PET-OMat-S (machine-learned potential) gives Zr4Co7Ge6 (Im-3m) a volume of 14.4 Å³/atom. DFT-PBEsol gives AlGa (Pm-3m) a volume of 17.1 Å³/atom. CAM-B3LYP predicts that Li2CdSi (F-43m) has a volume of 15.8 Å³/atom. PET-MAD-S 1.6 (machine-learned potential) gives WAl4 (I4/m) a volume of 15.1 Å³/atom. DFT-r2SCAN gives InPd4BiSb2 (P1) a volume of 20.9 Å³/atom. r2SCAN+rVV10 gives ordered Sn0.5Ge0.5Se (Pm) ([010] axis strained uniaxially by -1.5%) a volume of 25.5 Å³/atom. DFT-r2SCAN predicts that NaLiZnTe2 (P3m1) (+3% biaxial strain in the (0001) plane) has a volume of 27.3 Å³/atom. SevenNet-l3i5 (machine-learned potential) gives AgInSn (P4mm) (pressure: 4 GPa) a volume of 22.4 Å³/atom.